DFT results

bare Ru(0001) surface, reaction HfCp(NMe2)3 → C11H22HfN3* + H* (by C-H scission; HfCp(NMe2)3 = (cyclopentadienyl)tris(dimethylamido)hafnium) at a full inhibitor layer of butanal (bound by butanal → C4H7O* + ½ H2; 3.8 per nm²), 1.57 nm² supercell by optB88-vdW//r2SCAN+rVV10 (remark: not checked against measurements; a product has no bond to the surface, and might desorb) → reaction energy (from the separated reactants to the adsorbed products) -0.42 eV
bare C54-TiSi2(001), reaction Ru(tmm)(CO)3 → Ru(tmm)(CO)2* + CO* (Ru(tmm)(CO)3 = tricarbonyl(trimethylenemethane)ruthenium) at a full inhibitor layer of butanethiol (bound by BuSH → C4H9S* + H*; 5.1 per nm²), less one molecule per cell,, 1.57 nm² cell by rev-vdW-DF2//r2SCAN+rVV10 (remark: not checked against measurements; the slab has a lower form) → reaction energy (from the separated reactants to the adsorbed products) 0.49 eV
amorphous InGaZnO4 with 6.9 OH/nm², reaction O-[C3H9Si]* + HfCl4 → O-HfCl3* + [C3H9Si]Cl at a full inhibitor layer of (dimethylamino)trimethylsilane (bound by SiMe3(NMe2) + H* → SiC3H9* + C2H7N; 3.4 per nm²), less one molecule per cell,, 1.16 nm² supercell by optB88-vdW//r2SCAN+rVV10 (remark: not checked against measurements; includes a rearrangement of the surface; one patch of a glass that a learned potential made; the slab has a lower form) → reaction energy (from the separated reactants to the separated products) -0.50 eV
bare Pt(111) surface, reaction H2 → H* + H*, 1.07 nm² supercell by rev-vdW-DF2//r2SCAN+rVV10 (remark: not checked against measurements; its electronic state is in doubt) → reaction energy (from the separated reactants to the adsorbed products) -0.78 eV
*CH3CC → *CH2CC + *H on the Al/Rh-terminated RhAl(110) facet by RPBE//rev-vdW-DF2 (remark: not checked against measurements) → reaction energy (each species adsorbed separately) 0.62 eV
bare (100) face of TiN, reaction [C6H6N]* + WF6 → F* + [C6H6N]WF5 at a full inhibitor layer of aniline (bound by aniline → C6H6N* + ½ H2; 4.5 per nm²), 1.78 nm² supercell by r2SCAN+rVV10 (remark: not checked against measurements; other bonds change too) → reaction energy (from the separated reactants to the separated products) 0.01 eV
bond scission of adsorbed SiCl3CH3 that gives SiCl2CH3* and Cl* on iridium (111) by optB88-vdW//rev-vdW-DF2 (remark: not checked against measurements) → reaction energy (each species adsorbed separately) -1.22 eV
decomposition of surface-bound Al(N(CH3)2)I to adsorbed Al(N(CH3)2) and an adsorbed iodine atom on the aluminum-terminated (110) face of γ-TiAl by r2SCAN+rVV10//rev-vdW-DF2 (remark: this method puts whole depositions too far uphill; the slab's lower magnetic state isn't used) → reaction energy (each species adsorbed separately) 0.83 eV